Simulation summary

| crystal | functional | VBO (LuPO4 relative to BaTiO3) [eV] | CBO (LuPO4 relative to BaTiO3) [eV] |
|---|---|---|---|
| lutetium phosphate (110) (I41/amd)/barium titanate (100) (P4mm) stack | r2SCAN+rVV10 with HSE06 band edges | -1.23 | 3.78 |